At the hybrid DFT (HSE06) level, an O vacancy with added F near the interface of amorphous Al2O3 on amorphous In3GaZn2O8 (0.6 Å into the amorphous In3GaZn2O8 from interface 2) (remark: one site in one model; a lower structure may be missing; not checked against measurements) shows a binding energy of F relative to a free F atom (positive if bound), Fermi level at the VBM of amorphous In3GaZn2O8 of 3.62 eV, an energy required to remove the F atom to a free atom, with the Fermi level at midgap of amorphous In3GaZn2O8 of 4.76 eV and an Eb(F) at EF = EC of a-In3GaZn2O8 (vs. free F atom, Eb > 0 means bound) of 5.89 eV. At the hybrid DFT (HSE06) level, an As dangling bond (backed by one Al, one Ga and one In) with added F near the interface of Al2O3 on As-terminated In0.5Ga0.5As(001) (0.8 Å into In0.5Ga0.5As from its As-terminated (001) underside, which forms interface 2 with Al2O3) (remark: one site in one model; the defect moves or rebonds away from this site; the site was built around H, so may be tight; a lower structure may be missing; the passivant doesn't stay bonded at the defect; not checked against measurements) shows a F binding energy Eb (free-atom reference, EF at the In0.5Ga0.5As VBM, positive = bound) of 3.56 eV and a F binding energy relative to the gas-phase atom (positive when bound, EF midway between the VBM and CBM of In0.5Ga0.5As) of 4.08 eV.